First-principles data

Within DFT-LDA, BaSrZrSnO6 (#47) is found to have a volume of 13.7 Å³/atom.